Calculated properties

Formula, System, measured, Functional, Calculated band gap [eV]
modified spinel zinc silicate, (001)-plane biaxial strain: +3%, "unstrained Zn2SiO4 (willemite, R-3): band gap = 5.4 eV", HSE06, 4.09
cubic KTO, (110)-plane biaxial strain: +2%, KTaO3 (Pm-3m): band gap = 3.5 eV (n-type), HSE06, 3.35